Calculated properties

low-density a-InGaZnO4 (ρ = 5.24 g/cm³), metal with the most spin at an O vacancy holding one H (charge 0; with one electron trapped on metals) by LAK on r²SCAN geometries (remark: not checked against measurements; a learned potential made the glass; the isotropic part lacks core polarization; such forms are almost never the stable ones; some sites may ionize in a larger cell; some sites have a separate and much higher structure than the next lower charge's) => Fermi contact hyperfine constant for ¹¹⁵In, mean of 16 cases where the site is In 5307 MHz, A_iso(¹¹⁵In) (min. of 16 sites where that metal is In) 2721 MHz, maximum isotropic ¹¹⁵In hyperfine coupling constant among 16 sites where that atom is In 7396 MHz, 1σ dispersion of A_iso(¹¹⁵In) among 16 sites where that is In 1555 MHz, isotropic ¹¹⁵In hyperfine coupling, mean over the 7 sites where it's bonded to 3 O 6215 MHz, isotropic ¹¹⁵In hyperfine coupling, mean over the 9 sites where it's bonded to 4 O 4602 MHz
amorphous In-Ga-Zn-O (In:Ga:Zn = 2:1:1), In atom (neighbours O at 2.05, 2.16, 2.22 and 2.44 Å; nearest metal In at 3.11 Å; 1.83 Å from the defect) with the most spin in its sphere at an O vacancy with one H 2.4 Å away (charge 0; as H on metal; the missing O was bonded to 1 In and 2 Ga; the metals nearest to the vacant site are In at 1.8 Å, In at 2.4 Å, Ga at 2.6 Å, Zn at 3.0 Å and Ga at 3.5 Å) by HSE06 on r²SCAN geometries (remark: not checked against measurements; a learned potential made the glass; this method's Ga and In couplings were 30 to 70% too small in two measured radicals; the isotropic part lacks core polarization; this form is never the stable one in HSE06) => a_iso(¹¹⁵In) 5756 MHz, weakest principal hyperfine coupling to the indium-115 nucleus 5645 MHz, A_mid(¹¹⁵In) (hyperfine principal value of intermediate magnitude) 5658 MHz, principal value of A(¹¹⁵In) with the largest magnitude 5965 MHz